| Compound | Space group | System | Theory | S (600 K, doping 1e+18 cm⁻³) [μV K⁻¹] | S (600 K, doping 1e+19 cm⁻³) [μV K⁻¹] | S (600 K, doping 1e+20 cm⁻³) [μV K⁻¹] |
|---|---|---|---|---|---|---|
| KSrAsO₄·8H₂O | #109 | n-type conduction | HSE06 + SOC | -503 | -307 | -132 |